Calculated properties

With PBE, we obtain for tetragonal VWSi4 in No. 123 a formation energy from the elements of -0.4 eV per atom.

Calculations on tetragonal Sn3CdS4 in No. 99 with LDA yield a formation energy from the elements of -0.3 eV per atom.

Calculations on tetragonal TaHf in No. 141 with MACE-MPA-0 (machine-learned potential) (remark: doubtful: it relaxed to a cell whose proportions differ from the given one's by over 8%) yield a formation energy from the elements of 0.1 eV per atom.

With RPBE, we obtain for tetragonal Ti2NbSr3O9 in No. 123 (remark: doubtful: it includes the strain energy of another functional's geometry) a formation energy from the elements of -2.9 eV per atom.

Calculations on CaCo2SnO6 in R32 with PBEsol yield a formation energy from the elements of -1.6 eV per atom.

Calculations on rhombohedral Cu3AgPt in No. 160 with PET-OMAD-S (machine-learned potential) yield a formation energy from the elements of 0.0 eV per atom.

With BLYP, we obtain for a sheet of HfMoS4 (remark: doubtful: it includes the strain energy of another functional's geometry) a formation energy from the elements of -1.1 eV per atom.

With PBE+D3(BJ), we obtain for rhombohedral WSTe in No. 160 a formation energy from the elements of -0.4 eV per atom.

Calculations on tetragonal Al2CoRh in No. 123 with MACE-MPA-0 (machine-learned potential) yield a formation energy from the elements of -0.8 eV per atom.

Calculations on monoclinic Hf2W2SeSTe6 in No. 6 with MACE-MPA-0 (machine-learned potential) (remark: doubtful: it includes the strain energy of another functional's geometry) yield a formation energy from the elements of -0.5 eV per atom.

Calculations on tetragonal BiMgLi2 in No. 123 with PET-OMAD-S (machine-learned potential) yield a formation energy from the elements of -0.4 eV per atom.

With PBE, we obtain for Ta4Fe2C in Fd-3m a formation energy from the elements of -0.4 eV per atom.